DFT results

LiCuInGaO4 [P3m1]
functional: PBEsol
remark: doubtful: it includes the strain energy of another functional's geometry
alloy formation enthalpy from the P-3m1 parent compounds Cu2InGaO4 and Li2InGaO4: -0.301 meV/atom